Simulation summary

Crystal & Symmetry & Case & Functional & Result \\
\hline
Co-Pd compound CoPd2 & Immm, No. 71 & spins parallel & GGA-PBEsol & length of lattice vector a 2.679 Å; b lattice parameter 3.702 Å; lattice parameter c 8.083 Å; mass density 11.26 g/cc; nearest-neighbor distance averaged over all atoms 2.620 Å \\
C7H13Cl2N & P2_12_12_1, No. 19 & at 2 GPa & HSE06+D3(BJ) & calculated energy band gap 6.58 eV \\
Ti3Fe & P63/mmc & - & HSE & calculated energy band gap 0.00 eV \\
lithium zinc silicide Li2ZnSi & F-43m, No. 216 & - & r²SCAN & length of lattice vector a 6.002 Å; mass density 3.298 g/cc; nearest-neighbor distance averaged over all atoms 2.599 Å \\